DFT results

When a struck O lattice atom in IGZO (layered, Ga/Zn-ordered structure, axes b < a < c, bonded to 3 In and 1 Zn, 182-atom cell at 0 K, kicked along [0.04 1 0.49], 31° from pointing at a bonded neighbour, on a line that passes 1.1 Å from the O atom 2.6 Å ahead, one trajectory after a recoil of 20.6 eV) is calculated with r2SCAN molecular dynamics (remark: may be off, as a trajectory didn't conserve energy well), the displacement of the primary knock-on atom from its lattice site at 2.85 fs is 0.44 Å, the displacement of the primary knock-on atom from its lattice site at 4.29 fs is 0.65 Å, the displacement of the primary knock-on atom from its lattice site at 5.77 fs is 0.85 Å, the displacement of the primary knock-on atom from its lattice site at 8.19 fs is 1.10 Å, the displacement of the primary knock-on atom from its lattice site at 12.29 fs is 1.39 Å and the displacement of the primary knock-on atom from its lattice site at 19.16 fs is 1.84 Å. When La-doped polar orthorhombic ZrO2 (Pca2₁) with La on 6.25% of cation sites and charge-compensating vacancies on 1.56% of O sites ((111) film at 0% biaxial strain, one quasi-random Zr30La2O63 cell, uniform polarization reversal with oxygen crossing the cation planes, through Pbcm) is calculated with r2SCAN+rVV10, the mean anion displacement relative to the cations is 0.708 Å and the anion effective charge Z_eff averaged over its displacement is -2.02 e.